| formula | space group | system | functional | remark | result |
|---|---|---|---|---|---|
| CrMn2Pt | P4/mmm | - | optB88-vdW | doubtful | volume per atom 12.9 Å³ per atom |
| HfSeH2 | R3m | -2.25% biaxial strain in (0001), no Poisson relaxation | r2SCAN meta-GGA | without LO-TO splitting | highest phonon wavenumber at q = 0 (without LO–TO splitting) 1501 cm^-1 |
| RbCa2O6I | R-3 | - | r2SCAN meta-GGA | - | Γ-point frequency of the computational cell's topmost phonon branch 736.6 cm^-1 |
| Hg8Se5Te3 | P3m1 | - | DFT (PBEsol) | - | calculated Eg 0.00 eV |
| Ta3Ir4Cu | Pmmm | - | HISS | without LO-TO splitting | highest phonon wavenumber at q = 0 (without LO–TO splitting) 206 cm^-1 |
| MgScInGa | Pmmm | - | r²SCAN+D3(BJ)-ATM | - | enthalpy of formation -0.47 eV per atom |
| Ba2TlTaO6 | Fm-3m | - | r²SCAN+D3(BJ)-ATM | without LO-TO splitting | highest phonon wavenumber at q = 0 (without LO–TO splitting) 813 cm^-1 |
| Nb2IrPd | P4/mmm | - | DFT (PBEsol) | - | frequency of the lowest Γ-point optical mode (negative values denote imaginary frequencies) 102.3 cm^-1; ρph(300 K) in the ab plane 16.45 μΩ cm; c-axis electron-phonon resistivity at 300 K 21.00 μΩ cm; electron-phonon coupling constant λ 0.722; mean free path of electrons at 300 K 5.178 nm |